Simulation summary

La$_{4}$P$_{4}$SeS$_{3}$ (space group Pmn2$_{1}$); optB88-vdW (remark: doubtful: it includes the strain energy of another functional's geometry); ΔE$_{mix}$ vs. Pnma LaPS and Pnma LaPSe: 3.936 meV per atom
La$_{2}$P$_{2}$SeS (space group Pnma); HSE06; ΔE$_{mix}$ vs. Pnma LaPS and Pnma LaPSe: 18.87 meV per atom